DFT results

Fr5HF4(110) slab (I4/m), thickness t = 13.7 Å by HSE06 hybrid DFT => theoretical electronic band gap 3.04 eV
Pb3TeO4I2 (C2), neutral O monovacancy, periodic cell with 30 atoms by RS-DDH => theoretical largest energy gap near the Fermi level 2.258 eV, theoretical occupied-unoccupied gap 2.258 eV
HfIrIn(10-10) slab (P-62m), thickness t = 22.1 Å by HSEsol => density of states within about 0.2 eV of the Fermi energy 0.186 states/eV per atom
Li2MgTiO4(100) slab (I-4m2), thickness t = 10.1 Å by rigid-ion Morse (force field) => specific surface energy 1.02 J m-2
ordered FeCo2Si1.5Ge0.5 (Pmm2) by OFR2 (remark: doubtful: it includes the strain energy of another functional's geometry) => formation energy referenced to the Pmma phases of FeCo2Ge2 and FeCo2Si2 9.336 meV atom⁻¹
Co16Al15W (Fm-3m) by r2SCAN meta-GGA => density of states within about 0.4 eV of the Fermi energy 0.419 states/eV per atom, spin polarization near the Fermi level 50.62 %, largest on-site spin moment 0.551 Bohr magnetons
Hf4NbC4N (R-3m) by r2SCAN meta-GGA => density of states within about 0.4 eV of the Fermi energy 0.214 states/eV per atom
Sr3MgHf2Zr2Sb8 (C2/m) by PET-OMat-S (machine-learned potential) => V/N 29.4 Å³/atom
TiPtPd2 (P4/mmm) by HISS => V/N 14.6 Å³/atom
ScZrPtPd(110) slab (F-43m), thickness t = 7.0 Å by r²SCAN+SOC => theoretical electronic band gap 0.00 eV
TiCu2 (Fd-3m), Mg substituting for Ti, 1 in 8 by PBEsol+SOC => density of states within about 0.4 eV of the Fermi energy 1.016 states/eV per atom, total magnetic moment per cell 10.89 Bohr magnetons, largest on-site spin moment 1.112 Bohr magnetons, largest single-atom μ_orb (magnitude) 0.013 Bohr magnetons
LaScC (Pmmn), La-site Sr, substituted fraction x = 1/12 by AM05 => density of states within about 0.4 eV of the Fermi energy 0.934 states/eV per atom
In2Ga2As3Sb (Cm), (010) surface, 6.3 Å film by r2SCAN meta-GGA => electron affinity χ 4.60 eV
KTaO3 (Pm-3m), Cd substituting for K, 1 in 8 by r2SCAN meta-GGA (remark: doubtful) => substitution energy 3.65 eV
Pb3Sn2S4Se (C2), Cu substituting for Pb (site 3 of 3), 1 in 15 by DFT (PBEsol) => theoretical occupied-unoccupied gap 0.000 eV
NbW3Ni4Ge4 (Pm) by rMS-RPBEl => density of states within about 0.4 eV of the Fermi energy 0.456 states/eV per atom
ZrTa2WC4 (I-4m2) by r2SCAN meta-GGA => formation enthalpy -0.58 eV atom⁻¹
ilmenite-type ZnTiO3 (R-3), Ni substituting for Zn, 12.5% Ni by HISS => theoretical largest energy gap near the Fermi level 5.446 eV, theoretical occupied-unoccupied gap 5.446 eV, total magnetic moment per cell 2 Bohr magnetons, largest on-site spin moment 1.774 Bohr magnetons; vs lab value: undoped ZnTiO3 (R-3): band gap = 3.1 eV
SrLaIn (P6_3/mmc) by DFT (PBEsol) => elastic constant C44 23.90 GPa, Poisson's ratio (Hill) 0.225, longitudinal wave speed cL in a polycrystal 3.474 km s⁻¹, aggregate shear-wave velocity VS 2.071 km s⁻¹, Debye temperature derived from elastic moduli 212.9 K
NbCrTe5(010) slab (P2_1/m), thickness t = 9.3 Å by DFT (PBEsol) => specific surface energy 0.75 J m-2
tetragonal InTe (I4/mcm) by r2SCAN meta-GGA => length of lattice vector a 8.607 angstrom, c-axis length 7.211 angstrom; vs lab value: a = 8.444, c = 7.136 Å (B37)
CrB-type manganese monoboride(100) slab, thickness t = 8.7 Å by DFT-LDA => total magnetic moment per atom 0.96 μB/atom
MnFe7Pt3Ni3 (P4mm), Fe-site Zn (site 6 of 7), x_Zn = 14.3% by DFT (PBEsol) => density of states within about 0.4 eV of the Fermi energy 0.912 states/eV per atom, spin polarization near the Fermi level -31.12 %, total magnetic moment per cell 22 Bohr magnetons, largest on-site spin moment 2.865 Bohr magnetons
YScAuAg (P4mm), (110) surface, 7.3 Å film by r2SCAN meta-GGA => mean nearest-neighbour (NN) spacing 2.874 angstrom, slab thickness between the outermost nuclei 5.131 angstrom, min. internuclear distance 2.792 angstrom
FeAl2 (P4/mmm) by PBEsol+DMFT => maximum dynamically screened moment of a d shell in the paramagnetic state 0.575 Bohr magnetons, instantaneous d-shell moment (maximum over sites) 1.722 Bohr magnetons
Ca2Al2O5 (Ima2), Nb substituting for Ca, 1 in 8 by HSE06 hybrid DFT => substitution energy 4.81 eV
Rh4NiIn5(110) slab (P4/mmm), thickness t = 8.8 Å by r2SCAN meta-GGA => E_vac − EF 4.56 eV
WCo2Ni(100) slab (I-4m2), thickness t = 3.5 Å by HSE12s => total magnetic moment per atom 0.87 μB/atom
CaCu2Sb2O4Se2 (P-1), As substituting for Se, 1 in 8 by r²SCAN+D3(BJ) => length of lattice vector a 3.723 angstrom, b lattice parameter 3.723 angstrom, c-axis length 13.06 angstrom, average nearest-neighbor distance at the 4-coordinate dopant site 2.400 angstrom, atomic volume change ΔΩ/Ω0 -0.026 %
Hf2Ta3Mo3C8 (P1), neutral Ta monovacancy (site 3 of 3), 32-atom host supercell, chemical potentials taken from the elemental phases by DFT-LDA (remark: doubtful: it includes the strain energy of another functional's geometry) => E_f 5.08 eV
WMoAl2 (P4mm), (110) surface, 4.6 Å film by r²SCAN+rVV10 (remark: doubtful: it includes the strain energy of another functional's geometry) => specific surface energy 2.11 J m-2
Rb2Tl4TaNbSe8 (P-42m) by r2SCAN meta-GGA => formation enthalpy -0.93 eV atom⁻¹